First-principles data

Task: estimate the optB88-vdW//rev-vdW-DF2 result for RuHF₄* on Ru(0001) (remark: the same calculation in rev-vdW-DF2 missed its lab check).
Answer: formation energy, ΔE_form, using solid Ru, HF gas and H₂ gas as references -0.60 eV

Q: What does transition-state theory on r2SCAN+rVV10 give for tetrakis(ethylmethylamido)hafnium adsorbed on a full inhibitor layer of butanal (bound by butanal → C4H8O*; 0.9 per nm²) on a-Si₃N₄ surface bearing 4.3 NH₂ groups and 4.3 NH groups per nm² (1.16 nm² cell) (remark: not checked against measurements; crowded by its periodic images; one patch of a glass that a learned potential made; the slab has a lower form; with estimated vibrations)?
A: The activation energy for molecular desorption from the Arrhenius equation at 250 °C is 1.19 eV, the log10(ν_des / s⁻¹) for desorption of the intact molecule at 250 °C is 20.4, the lg(k_des/s⁻¹), molecular desorption, T = 150 °C is 6.3, the lg(k_des/s⁻¹), molecular desorption, T = 250 °C is 9.0 and the lg(k_des/s⁻¹), molecular desorption, T = 350 °C is 10.8.

Q: What does r2SCAN+rVV10 give for W(CO)6 adsorbed on Si0.5Ge0.5(100), with OH on each dimer's Si and H on its Ge, on alternate sides of the row (coverage 0.82 per nm², intact) (remark: one random arrangement of the alloy)?
A: The length of the shortest O-H···O H-bond, measured from the surface H atom to the acceptor is 2.24 angstrom.

Q: What does HSE give for wurtzite GaN with In on 50% of the cation sites (stress-free, one quasi-random Ga24In24N48 cell, single domain) (remark: not checked against measurements)?
A: The elastic stiffness constant C11 is 286 GPa, the elastic stiffness constant C12 is 121 GPa, the elastic stiffness constant C13 is 97 GPa, the elastic stiffness constant C33 is 301 GPa and the elastic stiffness constant C44 is 73 GPa.

Q: What does r2SCAN on r2SCAN+rVV10 geometries give for intact adsorbed TiCl4 on a-Al₂O₃ with F coverage of 7.2 nm⁻² (coverage 0.90 per nm²) (remark: one small patch, and a learned potential made the glass; the surface is metastable, as it has a lower form; partly dissociated, with a bond stretched by over 18%; a bond of the surface opens)?
A: The adsorbate-induced vacuum level shift relative to the adsorbate-free surface is 0.15 eV.

Task: estimate the PBE0-D3(BJ)/SMD//B3LYP-D4 result for the cleavage of the SiH(OH)-Si backbond by F⁻ in water on an edge of the H-capped Si10 cage model of Si(100) (3 further explicit waters, etchant at 1 mol/L, associative path) (remark: this method missed its lab check; no saddle was found, so a constrained structure stands in for it).
Answer: G(TS2) − G(separated reactants) for the Si–Si bond-breaking step at 25 °C 46.7 kJ mol⁻¹

Q: What does scalar-relativistic r2SCAN give for an isolated neutral C–Ni atom pair (lowest electronic state found, positive if the Ni end is positive)?
A: The dipole moment at R = 0.35 Å is -1.85 D, the dipole moment at R = 0.4 Å is -2.31 D, the dipole moment at R = 0.45 Å is -2.52 D, the dipole moment at R = 0.5 Å is -0.59 D, the dipole moment at R = 0.6 Å is -0.70 D and the dipole moment at R = 0.7 Å is -1.05 D.

Q: What does transition-state theory on r2SCAN+rVV10 give for an Ir adatom on Ta(100) (remark: this method missed its lab check on barriers; the prefactor is assumed, and may be tenfold off)?
A: The atomic exchange rate per path, adatom with surface atom, at 25 °C is 1.1e-22 s⁻¹, the atomic exchange rate per path, adatom with surface atom, at 100 °C is 8.5e-16 s⁻¹, the atomic exchange rate per path, adatom with surface atom, at 250 °C is 6.4e-08 s⁻¹ and the atomic exchange rate per path, adatom with surface atom, at 400 °C is 0.0015 s⁻¹.

Q: What does ωB97M-V without VV10//ωB97X-D3(BJ) give for gaseous BF3(NCMe) (name: (acetonitrile)trifluoroboron) (remark: not checked against measurements)?
A: The isotropic static electronic polarizability is 6.89 Å^3.

Q: What does PBEsol (partly with r2SCAN force constants) + T-matrix and Boltzmann transport give for the B interstitial in cubic InP in #216 (charge +1, no free-carrier scattering) (remark: the same calculation in r2SCAN missed its lab check on dopants that give free carriers; the defect's scattering is probably a little low)?
A: The κL at 300 K with 1 × 10¹⁷ defects/cm³ is 49.8 W m-1 K-1, the 300 K lattice thermal conductivity at a defect density of 1E18 cm-3 is 44.7 W m-1 K-1, the lattice thermal conductivity at 300 K for a defect concentration of 1 × 10¹⁹ cm⁻³ is 32.0 W m-1 K-1, the 300 K lattice thermal conductivity at a defect density of 1E20 cm-3 is 17.2 W m-1 K-1 and the lattice thermal conductivity κL (300 K, 1e21 defects/cm³) is 8.18 W m-1 K-1.

Q: What does DD-RSH-CAM give for interstitial B in rhombohedral Sb2Te3 in R-3m (remark: a charge may not be stable; a lower state may be missing; a further charge may be stable; this method missed its lab check)?
A: The q_max (stable charge states) is 3 e.

Task: estimate the rev-vdW-DF2 result for cyclo[CH(SiCl₃)CHCHCHCH]* → cyclo[CH(SiCl₂)CHCHCHCH]* + Cl* on Ru/Si-terminated CsCl-type RuSi(110) (remark: this method missed its lab check; DFT didn't follow the whole path).
Answer: forward barrier Ea,fwd, referenced to the adsorbed reactant 1.49 eV and transition-state level on the energy profile, with the gas-phase reactant as zero 0.05 eV

Q: What does ωB97M(2)//PBE0-D3(BJ) give for the gas-phase reaction Pb(NEt2)2 → PbH(NEt2) + EtN=CHMe (remark: not checked against measurements)?
A: The enthalpy of activation at 298 K (one step) is 114.9 kJ mol⁻¹.

Q: What does rev-vdW-DF2 give for TaI3 adsorbed on Al-terminated Al3Ta(110)?
A: The adsorption-induced change in zero-point energy is 0.02 eV, the q_Bader(ads) is -1.19 e, the work function change upon adsorption at one adsorbate per 1.4 nm² is 0.55 eV and the highest harmonic wavenumber of the adsorbate is 162 cm-1.

Task: estimate the HSE result for Cl on O's site in amorphous In-Ga-Zn oxide (In:Ga:Zn = 2:1:2) (at an O site originally bonded to Zn at 2.01 Å, In at 2.08 Å, In at 2.19 Å, In at 2.24 Å) (remark: a learned potential made the glass; not checked against measurements; one site in one model; the ion has left its site, so it's more like an interstitial near a neutral vacancy).
Answer: charge-state transition level (+/−) under the CBM -0.48 eV

Q: What does transition-state theory on r2SCAN+rVV10 (no better than guessing on published processes) give for the initial uptake of bis(ethylcyclopentadienyl)ruthenium after the inhibitor 1-hexyne (100 Pa; a layer with a one-molecule gap in each cell wherever it stays) on clean Cu(111) vs. methylated amorphous SiO₂ as a proxy for SiOCH, with Si-CH₃ and OH densities of 2.8 and 1.4 nm⁻² (precursor at 10 Pa) (remark: this method missed its lab check on sticking probabilities; first steps on ideal surfaces, not a film's selectivity; one patch of a glass that a learned potential made; the slab may have a lower form; this approach missed its lab check on selectivity; uptake on Cu(111) is rough; uptake on SiOCH may be too high)?
A: The log10[uptake rate on Cu(111) / uptake rate on SiOCH] at 250 °C is -0.6 and the log10[uptake rate on Cu(111) / uptake rate on SiOCH] at 350 °C is -1.2.

Q: What does RPBE//rev-vdW-DF2 give for *CCCH₂CH(O)O + *O → *CCCHCH(O)O + *OH on W(110) (remark: not checked against measurements)?
A: The ΔEr (each adsorbed species calculated separately) is 1.60 eV.

Task: estimate the optB88-vdW//rev-vdW-DF2 result for *CH₃C(CH₂)CH₂ → *CH₃C(CH)CH₂ + *H on RuAl(100) (Al-terminated) (remark: not checked against measurements).
Answer: ΔEr (each adsorbed species calculated separately) 0.63 eV

Q: What does GGA-PBEsol give for LiCu₂Ge in #225 (remark: not checked against measurements)?
A: The G/A (ballistic) across (001) is 0.825 ×10¹⁵ S/m², the G/A (ballistic) across (110) is 0.802 ×10¹⁵ S/m², the G/A (ballistic) across (111) is 0.816 ×10¹⁵ S/m² and the mean ballistic G/A, averaged over all planes is 0.813 ×10¹⁵ S/m².

Q: What does r2SCAN+rVV10 give for the reaction [C4H9O3P]H* + Hf(NMe2)4 → [C4H9O3P]Hf(NMe2)3* + HNMe2 (Hf(NMe2)4 = tetrakis(dimethylamido)hafnium) at a full inhibitor layer of butylphosphonic acid (bound by BuPO3H2 + OH* → PC4H10O3* + H2O; 4.7 per nm²) on amorphous Ta2O5 with 4.7 OH per nm² (1.27 nm² cell) (remark: an unconfirmed saddle; one patch of a glass that a learned potential made; the slab has a lower form)?
A: The net Bader charge of the reacting O atom at the TS is -1.49 e, the net Bader charge of the reacting H atom at the TS is 0.58 e, the net Bader charge of the reacting Hf atom at the TS is 2.40 e and the net Bader charge of the reacting N atom at the TS is -1.24 e.

Q: What does HSE give for the P interstitial in alpha-quartz SiO₂ (in the lowest form on its migration path) (remark: a rival form or path lies close; not checked against measurements)?
A: The relaxation volume for q = -1, EF at the VBM is 40.3 Å^3 and the relaxation volume ΔV_rel of the -1 charge state, Fermi energy at the conduction band edge is 23.5 Å^3.

Q: What does PBEsol ΔSCF on HSE06 geometries give for a Si atom (bonded to 3 O at 1.60 to 1.65 Å and 1 Si at 2.58 Å; 1.4 Å from the defect's centre; 3.3 Å into the amorphous SiO2 from the interface) at an O vacancy (charge 0; 3.1 Å into the amorphous SiO2 from the interface) in a stack of HfO₂ on SiO₂ (both amorphous) (remark: atoms' shifts narrowly missed their lab check; one small model of the interface; the frozen core made Si's shifts 12% too large in test molecules)?
A: The ΔEB(Si 2p) relative to the same atom in the defect-free system is -0.56 eV, the Si 2p initial-state shift referenced to the same atom without the defect is 0.04 eV and the contribution of final-state screening to the silicon 2p XPS shift compared with the same atom without the defect is -0.60 eV.

Task: estimate the rev-vdW-DF2 result for the reaction Mo(C2H4)Cl3* → MoCl3* + C2H4* on Mo(110) (remark: further bonds break past the saddle).
Answer: breaking Mo-C bond distance at the TS 3.25 angstrom, magnitude of the imaginary vibrational wavenumber at the saddle point, slab kept rigid 58 cm-1, Q_ads^TS (Bader, net) -1.89 e and zero-point energy correction to the forward activation energy -0.01 eV

Q: What does r²SCAN give for a Zn atom (bonded to 5 O; to 4 O without the defect; 3.46 Å from the defect) at an O vacancy holding two H (charge +2; as one H on metal and a hydroxyl; the missing O was bonded to 1 In, 1 Ga and 2 Zn; nearest metals Ga at 1.8 Å, Zn at 2.1 Å, In at 2.3 Å, Zn at 2.5 Å and Zn at 3.3 Å) in amorphous phase of InGaZnO₄ (270 K/ps quench) (remark: such values missed their lab check; a learned potential made the glass)?
A: The ⁶⁷Zn C_Q is -27.6 MHz and the quadrupolar asymmetry parameter ηQ is 0.49.